Calculated properties

MACE-MPA-0 (machine-learned potential) gives Mn substituting for Ni in NiAu3 [C2/m] (1 in 8) a ΔE_sub of -0.7 eV.
HSE06 hybrid DFT predicts that silicon substituting for carbon (next to 6 Nb) in TaNb2MoC2 [P3m1] (1 of 8 replaced) has a ΔE_sub of 3.9 eV.
HSE06 hybrid DFT predicts that P substituting for Si (site 1 of 3) in GeSi5C5Sn [P3] (1 in 15) (remark: doubtful: it includes the strain energy of another functional's geometry) has a ΔE_sub of 2.0 eV.
HSE06 hybrid DFT predicts that zirconium substituting for titanium (site 3 of 4) in Ti4Nb3VN8 [Cm] (1 of 12 replaced) has a ΔE_sub of 0.3 eV.
MACE-MPA-0 (machine-learned potential) predicts that P substituting for S (6-fold site) in Nb6SnS8 [P-3] (1 in 16) has a ΔE_sub of 0.3 eV.
SevenNet-l3i5 (machine-learned potential) gives antimony substituting for selenium (site 2 of 4) in TiHf2TaSe8 [P2/m] (1 of 16 replaced) (remark: doubtful: it includes the strain energy of another functional's geometry) a ΔE_sub of 1.5 eV.
SevenNet-l3i5 (machine-learned potential) gives cadmium substituting for zinc in Ag2ZnSiO4 [Pc] (1 of 4 replaced) a ΔE_sub of 0.9 eV.
HSE06 hybrid DFT gives indium substituting for silicon (site 1 of 5) in VCo2NiSi5 [P3m1] (1 of 20 replaced) a ΔE_sub of 1.7 eV.